DFT results

Compound, Symmetry, System, Method, Remark, Result
zinc-blende GaAs, F-43m, "interstitial Pt, charge +1, spin 1/2, about C1 symmetry, nucleus: Ga with 4 As at 2.41 to 2.75 Å and 1 Pt at 2.49 Å, 2.75 Å from the atom with the most spin", HSE, the isotropic part lacks core polarization, principal value of A(⁶⁹Ga) closest to zero -25.4 MHz; ⁶⁹Ga principal hyperfine coupling constant (second largest in magnitude) -28.9 MHz; gallium-69 hyperfine parameter along the principal axis of strongest coupling -38.4 MHz
"Mg-doped AlAs (F-43m, 6.25% of Al sites substituted, 1.4×10²¹ cm⁻³)", -, "periodically repeated neutral dopants, lattice constants fixed at the undoped r2SCAN values, no SOC", LAK on r2SCAN geometries, not checked against measurements, "band velocity at the Fermi surface normalized to the undoped band's (corrected for the dopant array's band folding) 0.92; spectral weight retained by the unfolded band at E_F 76 %; Mg-projected weight of the band at E_F 1.8 %; Fermi-surface band character from the original atom on the dopant site, before substitution 1.2 %"
Mn_Mo + H adatom pair in a suspended 2H-MoSe2 monolayer, -, -, HSE, "the same atoms are lower as another defect; such sites, shapes and spins missed their lab check", "d(H–Se) to the nearest neighbour at q = -1 1.49 Å; height of the H atom above the outermost atomic plane (q = -1) 1.20 Å; Bader (QTAIM) charge of the H atom, q = -1 -0.09 e; d(Mn–Se) to the nearest neighbour at q = -2 2.42 Å; Bader (QTAIM) charge of the Mn atom, q = -2 1.07 e; d(H–Se) to the nearest neighbour at q = -2 1.49 Å"
zinc-blende GaP, F-43m, "vacancy of P next to interstitial H, charge +1, spin 1/2, about Cs symmetry, nucleus: H with 1 Ga at 1.60 Å, part of the defect, 2.79 Å from the atom with the most spin", r2SCAN on HSE06 geometries, this charge is never the stable one, isotropic component of the ¹H hyperfine tensor 46.8 MHz; T(¹H) (A∥ = A_iso + 2T) 5.70 MHz; site spin magnetisation (Voronoi-cell integration) 0.107 electrons
gallium mononitride, -, "complex formed by a substitutional indium impurity at the gallium site and a gallium-site vacancy (InGa–VGa), total magnetization (μB): 2 for q = +1, 3 for q = 0", HSE, "the same atoms are lower as another defect; may be a broken-symmetry spin state; the spin is unsure; the carrier changes its orbital on the way; such barriers missed their lab check, and real ones can be far lower", "Marcus-theory energy barrier to hole capture, initial charge 0 0.04 eV"
CO dissociation (CO* → C* + O*) on Ru(0001) with atomic fluorine preadsorbed at 11.8 nm⁻², -, slab cell with a surface area of 1.02 nm², harmonic transition-state theory on RPBE//rev-vdW-DF2, "the barrier may be far too high, as the path may not begin at the reactant's lowest pose", "200 °C forward rate constant, log10(k/s⁻¹) -30.7; 300 °C forward rate constant, log10(k/s⁻¹) -23.3; 400 °C forward rate constant, log10(k/s⁻¹) -18.1; log10(k_rev/s⁻¹) at 300 °C, per site at unit coverages -1.2; log10(reaction probability per collision from the gas) at 300 °C, site blocking by the layer ignored -32.1"
monoclinic hafnium(IV) oxide, P21/c, "complex formed by a substitutional magnesium impurity at the hafnium site and a hydrogen interstitial defect (Mg_Hf–H_i), total magnetization (μB): 1 for q = 0, 0 for q = -1", DD-r2SCAN, one charge is never the lowest (negative U); such values missed their lab check, "E_em for electron capture at q = 0 (vertical, if radiative) 3.74 eV"
"V-doped SiGe (F-43m, 6.25% of Ge sites substituted, 1.5×10²¹ cm⁻³)", -, "neutral dopants arranged periodically in an ordered alloy, fixed undoped r2SCAN cell, without spin-orbit interaction", TASK on r2SCAN geometries, not checked against measurements, "average minority-spin V d-level energy in the conduction band above the valence-band edge 2.84 eV; lower edge of the minority-spin V d resonance in the conduction band relative to the valence band maximum 1.80 eV; top of the minority-spin-channel V d band inside the conduction band, referenced to the VBM 4.13 eV; electron filling of the minority-spin vanadium d level within the conduction band 0.0 %; localisation on V of the minority-spin V d level resonant in the conduction band 38 %"
ordered Hf0.5Zr0.5O2, Pc, "substitutional zinc impurity at the hafnium site (ZnHf), total magnetization (μB): 1 for q = -1, 0 for q = -2", DD-r2SCAN, "one charge is never the lowest (negative U); the carrier changes its orbital on the way; the host also self-traps holes; from an extrapolated curve; such barriers missed their lab check, and real ones can be far lower", "classical barrier to hole trapping by the defect in charge state -2, from configuration-coordinate curves 0.00 eV"
anatase titanium(IV) oxide, I41/amd, "substitutional copper impurity at the titanium site (CuTi), total magnetization (μB): 4 for q = +1, 3 for q = 0", HISS, the same atoms are lower as another defect, "ΔQ (+1/0) 2.58 amu^½ Å; max. atomic displacement, +1/0 0.22 Å"
β-Si3N4(0001) with 6.0 NH2 and 6.0 NH per nm², -, "reaction Ga-N-H* + AlCl3 → Ga-N-AlCl2* + HCl (next cycle's ligand exchange; following N-H* + GaMe3 → N-GaMe2* + CH4 and then N-GaMe2* + NH3 → N-GaMe(NH2)* + CH4 and then N-GaMe(NH2)* + NH3 → N-Ga(NH2)2* + CH4; the grafted Ga is bonded to one N and one NH2 of the surface), 1.50 nm² cell", rev-vdW-DF2//r2SCAN+rVV10, r2SCAN+rVV10 missed its lab check on barriers; a higher saddle may lie on the way; other bonds change too, "forward barrier, largest rise from a minimum to a saddle point 0.53 eV; TS energy relative to isolated reactants -2.07 eV; reverse activation energy (largest rise from a minimum to a saddle point) 0.39 eV; overall ΔE‡ including the desorption step (greatest rise from any state to any that follows it) 1.92 eV"
zircon (ZrSiO4), -, "complex formed by an oxygen-site vacancy and a silicon-site vacancy (VO–VSi), charge -1, spin 1/2, about C1 symmetry, nucleus: Zr with 8 O at 1.92 to 2.38 Å, 4.51 Å from the atom with the most spin", PBEsol on HSE06 geometries, "this charge is never the stable one; the sign means little, as η is near 1", quadrupolar coupling constant of ⁹¹Zr 41.8 MHz